* LaLuO8V2 [I-4m2], -1.6% biaxial strain in the (100) plane: r2SCAN electron effective mass 1.21 mₑ
* Al2As3Ga2P [P3m1], +2% uniaxial strain along [0001]: PBEsol+D3(BJ) electron effective mass 0.31 mₑ
* SSe [P1], +3% biaxial strain in the (001) plane, other dimensions held: GLLB-SC (remark: doubtful) electron effective mass 1.53 mₑ
* AlLaOSe2 [P4/nmm]: r2SCAN electron effective mass 1.35 mₑ